{"compound": "tetragonal VBrF2", "space_group": "I41/amd, tetragonal", "method": "r²SCAN+U", "ΔEf [eV per atom]": -2.48}